Computed values

ordered W0.75Mo0.25Si2 [Cmmm, no. 65] / PW91 (remark: doubtful: it includes the strain energy of another functional's geometry) / formation energy per atom -0.3 eV per atom
VYSi2(0 1 0) surface [Pmc21, no. 26], d_slab = 5.4 Å / DFT (LDA) (remark: doubtful: it includes the strain energy of another functional's geometry) / surface energy γ 1.8 J m-2
rhombohedral MoS2, 2D slab, 1 layer thick / rev-vdW-DF2 / orientationally averaged effective hole mass (harmonic average) 0.585 m_0
TiZrHfN3 [P3m1, no. 156], Ta at the Zr position (Ta_Zr), sublattice concentration 1/4 / DFT (PBE) (remark: doubtful: it includes the strain energy of another functional's geometry) / substitution energy E_sub 1.7 eV
ordered InGa0.5Al0.5O3 [R3, no. 146], neutral Ga-on-In antisite (Ga_In) (site 1 of 2), 40-atom host supercell / DFT (PBEsol) / average outward breathing displacement of the defect's nearest neighbours -0.111 Å / maximum host-atom displacement 0.163 Å
In4SbAs3 [P-43m] / DFT (PBE) / InAs–InSb mixing energy (F-43m endmembers as reference) 16.98 meV per atom
Ga2InNi6Mn3 [P-3m1, no. 164] / PET-OMat-S (machine-learned potential) / lowest optical phonon frequency at Γ (imaginary shown as negative) 60.81 cm-1
BiScSeTe2, sheet / hybrid DFT (HSE06) / calculated largest spacing between adjacent energy levels near the Fermi level 1.249 eV / calculated HOMO-LUMO energy gap ΔE_HL 1.249 eV
Al8Co3 [C2/m, no. 12], neutral Co vacancy (V_Co) (next to 11 Al and 1 Co), 33-atom host supercell, Co-rich regime / DFT (r2SCAN) (remark: doubtful: it includes the strain energy of another functional's geometry) / E_f 2.0 eV
Li3PSeS3 [Cm, no. 8] / PBE+D3(BJ) (remark: doubtful) / CBM effective mass 1.14 m_0
CuAl2(1 0 0) surface [C2/m, no. 12], d_slab = 15.9 Å / DFT (LDA) / E_vac − E_F 4.3 eV
ordered AlTe0.25Se0.5S0.25 [P3m1, no. 156], neutral Se vacancy (V_Se) (site 1 of 2), 32-atom host supercell / PBE+D3(BJ) / average outward breathing displacement of the defect's nearest neighbours -0.225 Å / maximum host-atom displacement 0.232 Å
ordered Sn0.5Ge0.5O2 [P21212, no. 18] / DFT (PBE) / cell parameter a 4.569 Å / unit-cell edge length b 5.104 Å / c 5.625 Å / density ρ 6.464 g/cm³ / average nearest-neighbour interatomic distance 1.945 Å / shortest interatomic distance d_min 1.904 Å
ordered Zr0.5Ti0.5O2(0 1 0) surface [Pc, no. 7], d_slab = 9.9 Å / DFT (LDA) / electron affinity χ 4.4 eV
Hg3MgSO3 [P3m1, no. 156] / PW91 (remark: doubtful: it includes the strain energy of another functional's geometry) / MgHg3O4–MgHg3S4 mixing energy (P3m1 endmembers as reference) 124.0 meV per atom
GaIn2As3(1 0 0) surface [I-4m2, no. 119], d_slab = 4.2 Å / DFT (LDA) / calculated minimum direct energy gap 1.092 eV
AlGaInN3(11-20) surface [P3m1, no. 156], d_slab = 6.5 Å / DFT (PBEsol) / calculated band gap E_g 1.2 eV
ordered Sn0.5Si0.5O2 [C2221, no. 20] / RPBE (remark: doubtful: it includes the strain energy of another functional's geometry) / formation energy per atom -1.9 eV per atom
Cd5ZnS6 [P31m, no. 157] / DFT (PBEsol) (remark: doubtful: it includes the strain energy of another functional's geometry) / CdS–ZnS mixing energy (P63mc endmembers as reference) 4.429 meV per atom
NiPtGeSi [Pmc21, no. 26] / DFT (PBEsol) / formation energy per atom -0.5 eV per atom
Nb4Ta2AsP5 [Imm2, no. 44], Zr at the Nb position (Zr_Nb) (site 4 of 4), x_Zr = 25% / DFT (r2SCAN) / cell parameter a 3.376 Å / unit-cell edge length b 3.364 Å / c 35.08 Å / mean dopant–neighbour distance over the 6 closest atoms 2.637 Å / atomic volume change ΔΩ/Ω_0 2.784 %
Ga6P5As [Pmm2, no. 25], neutral As-on-P antisite (As_P) (site 2 of 3), 24-atom cell, μ_i = μ_i(pure element) / PBEsol+D3 (remark: doubtful: it includes the strain energy of another functional's geometry) / E_f 0.1 eV
PbSnO2 [P4mm], sheet, 1 layer / DFT (LDA) (remark: doubtful) / VBM depth below vacuum 5.7 eV
hcp Cd(0001) surface [P63/mmc, no. 194], d_slab = 15.9 Å / DFT (r2SCAN) (remark: doubtful: it includes the strain energy of another functional's geometry) / surface energy γ 0.2 J m-2 [observed: Cd (phase not stated): mean surface energy = 0.67 J/m² (573 K)]